{"formula": "hydroxylated m-HfO2(-111) (2.3 terminal OH nm⁻², 2.3 bridging OH nm⁻²)", "case": "reaction O-H* + Hf(OiPr)4 → O-Hf(OiPr)3* + iPrOH (first ligand exchange), surface supercell of 1.31 nm²", "xc": "RPBE//r2SCAN+rVV10", "remark": "not checked against measurements", "adsorption energy prior to reaction, negative for binding [eV]": -0.19, "ΔE_rxn from the separated reactants to the separated products [eV]": -0.63, "E(adsorbed products) − E(separated reactants), before desorption [eV]": 0.35, "product desorption energy [eV]": -0.99}
{"formula": "clean vicinal Si(001)-2×1 with rebonded SB steps", "case": "reaction BH3(g) → BH2* + H* (dissociative adsorption) at the two atoms of the upper terrace's last dimer (bare Si and bare Si), surface supercell of 4.73 nm²", "xc": "rev-vdW-DF2//r2SCAN+rVV10", "remark": "not checked against measurements; the steps were kept buckled, though a level form with spins is lower in some methods", "adsorption energy prior to reaction, negative for binding [eV]": -1.90, "product energy referenced to the separated reactants [eV]": -1.84}
{"formula": "alpha-cristobalite SiO2 (101) surface, single silanol coverage 4.9 /nm²", "case": "reaction O-HfCl3* + OH → O-HfCl2(OH)* + Cl (ligand's substitution by a radical; following O-H* + HfCl4 → O-HfCl3* + HCl; the grafted Hf is bonded to one O and one OH of the surface), surface supercell of 1.63 nm²", "xc": "RPBE//r2SCAN+rVV10", "remark": "not checked against measurements; an electron probably moves on adsorption; the surface has already gained unpaired spins", "adsorption energy prior to reaction, negative for binding [eV]": -1.10}
{"formula": "H-covered Si0.5Ge0.5(100) surface (2×1, 1 H on each dimer atom)", "case": "etch step (*Si)2(*SiH)Ge(OH) + H2O(g) → (*Si)2Ge(OH)2 + *SiH2 (H2O breaking the Ge-Si dimer bond), site: Ge, initial bonds: O 1.81 Å, Si 2.40 Å, Si 2.42 Å, Si 2.46 Å, bond broken: 2.46 Å, cell area: 1.22 nm²", "xc": "rev-vdW-DF2//r2SCAN+rVV10", "remark": "not checked against measurements; one random arrangement of the alloy", "pre-reaction adsorption energy (negative = favorable) [eV]": -0.48, "relative energy of the product (separated reactants = 0) [eV]": -0.27}
{"formula": "(111)-oriented germanium in which every top surface atom carries one H atom", "case": "etch step (*Ge)3GeH + HCl(g) → (*Ge)2GeHCl + *GeH (HCl breaking the Ge-Ge back bond), in-plane cell area of 1.25 nm²", "xc": "HSE06-D3(BJ)//r2SCAN+rVV10 with a ωB97M-V cluster correction", "remark": "not checked against measurements", "pre-reaction adsorption energy (negative = favorable) [eV]": -0.13, "relative energy of the product (separated reactants = 0) [eV]": 0.34}
{"formula": "Cl-passivated Si(001)-(2×1) with one C atom immediately below the reaction site", "case": "reaction H(g) + Cl* → HCl(g) (abstraction by a radical) at a surface Si atom, surface supercell of 2.36 nm²", "xc": "HSE06-D3(BJ)//r2SCAN+rVV10 with a ωB97M-V cluster correction", "remark": "not checked against measurements", "adsorption energy prior to reaction, negative for binding [eV]": 0.01, "ΔE_rxn from the separated reactants to the separated products [eV]": -0.22, "E(adsorbed products) − E(separated reactants), before desorption [eV]": -0.46, "product desorption energy [eV]": 0.24}
{"formula": "a-Si3N4 with 4.3 NH2/nm² and 4.3 NH/nm²", "case": "etch step (*N)Si(OH)3 + H2O(g) → *NH + Si(OH)4(g) (H2O breaking the last Si-N back bond; once the site has reacted with 2 H2O), scission of the 1.75 Å bond at the Si with starting bonds Si-O 1.62, 1.64, 1.64 Å and Si-N 1.75 Å, in-plane cell area 1.16 nm²", "xc": "rev-vdW-DF2//r2SCAN+rVV10", "remark": "not checked against measurements; one patch of a glass that a learned potential made; one site of one small amorphous model; the surface is metastable, as it has a lower form", "pre-reaction adsorption energy (negative = favorable) [eV]": -0.46}
{"formula": "fluorinated wurtzite ZnO(10-10), with 11.9 F per nm²", "case": "ligand transfer F* + AlH(CH3)2 → H* + AlF(CH3)2, which hands H to a top Zn atom (originally bonded to 4 F and 1 O), 1.34 nm² cell", "xc": "HSE06-D3(BJ)//r2SCAN+rVV10", "remark": "not checked against measurements; the surface is metastable, as it has a lower form", "pre-reaction adsorption energy, negative for a bound state [eV]": -2.07, "ΔE_rxn (separated reactants → separated products) [eV]": -0.73, "energy of the adsorbed products relative to the separated reactants, before desorption [eV]": -2.60, "E_des of the gaseous product [eV]": 1.87, "overall reaction energy for the lowest-energy surface structure found, separated reactants to separated products [eV]": -0.87}
{"formula": "bare rutile TiO2(110)", "case": "etch step Cl2(g) → Cl (on 1 O) + Cl (on 1 Ti) (Cl2 breaking its Cl-Cl bond), 1.15 nm² cell", "xc": "r2SCAN+rVV10", "remark": "not checked against measurements; sensitive to the slab's thickness", "pre-reaction adsorption energy, negative for a bound state [eV]": -0.58, "energy of reaction, separated reactants to product [eV]": -0.74}
{"formula": "amorphous Al2O3 film surface carrying 7.2 fluorine atoms per nm²", "case": "ligand transfer F* + Sn(acac)2 → acac* + SnF(acac), which hands acac to a top Al atom (originally bonded to 2 O and 2 F), cell area 1.11 nm²", "xc": "r2SCAN+rVV10", "remark": "not checked against measurements; one patch of a glass that a learned potential made; the surface is metastable, as it has a lower form", "pre-reaction adsorption energy, negative for a bound state [eV]": -2.15, "ΔE_rxn (separated reactants → separated products) [eV]": -0.75, "energy of the adsorbed products relative to the separated reactants, before desorption [eV]": -2.34, "E_des of the gaseous product [eV]": 1.59, "overall reaction energy for the lowest-energy surface structure found, separated reactants to separated products [eV]": -0.94}
{"formula": "LiF(100)", "case": "ligand transfer F* + HCl → Cl* + HF, which hands Cl to a top Li atom (originally bonded to 5 F), 1.18 nm² cell", "xc": "HSE06-D3(BJ)//r2SCAN+rVV10", "remark": "not checked against measurements", "pre-reaction adsorption energy, negative for a bound state [eV]": -0.38, "ΔE_rxn (separated reactants → separated products) [eV]": 0.10, "energy of the adsorbed products relative to the separated reactants, before desorption [eV]": -0.27, "E_des of the gaseous product [eV]": 0.37}
{"formula": "clean (110) surface of AlAs", "case": "reaction AsH2C(CH3)3(g) → AsHC(CH3)3* + H* (dissociative adsorption; AsHC(CH3)3 goes to the Al atom and H to the As atom) at two bonded surface atoms (bare Al and bare As), surface supercell of 1.36 nm²", "xc": "rev-vdW-DF2//r2SCAN+rVV10", "remark": "not checked against measurements", "adsorption energy prior to reaction, negative for binding [eV]": -1.00, "product energy referenced to the separated reactants [eV]": -0.72}
{"formula": "bare Pd(111)", "case": "reaction SiMe3(NMe2) → SiMe3* + NMe2* (dissociative adsorption), 1.05 nm² cell", "xc": "RPBE//r2SCAN+rVV10", "remark": "not checked against measurements; its electronic state is in doubt", "adsorption energy prior to reaction, negative for binding [eV]": 0.58, "product energy referenced to the separated reactants [eV]": 1.29, "E(product, best site found) − E(separated reactants) [eV]": 0.76}
{"formula": "ZnF2 surface with (110) orientation", "case": "ligand transfer F* + Si(CH3)4 → CH3* + SiF(CH3)3, which hands CH3 to a top Zn atom (originally bonded to 5 F), cell area 1.65 nm²", "xc": "HSE06-D3(BJ)//r2SCAN+rVV10", "remark": "not checked against measurements", "pre-reaction adsorption energy, negative for a bound state [eV]": -0.90, "ΔE_rxn (separated reactants → separated products) [eV]": 0.62, "energy of the adsorbed products relative to the separated reactants, before desorption [eV]": -0.44, "E_des of the gaseous product [eV]": 1.06}